Calculated properties

Q: What does DD-r2SCAN give for a N substitutional on C paired with an As substitutional on Si (NC–AsSi) in 4H-SiC (most favourable atomic arrangement for each defect charge) (remark: not checked against measurements)?
A: The relaxation volume (charge 0) is 5.4 Å³, the slope of the formation energy with tensile biaxial strain in the (001) plane (charge 0) is -203 meV/%, the slope of the formation energy with tensile strain under uniaxial stress along [100] (charge 0, minimum over orientations) is -135 meV/% and the slope of the formation energy with tensile strain under uniaxial stress along [100] (charge 0, maximum over orientations) is 27 meV/%.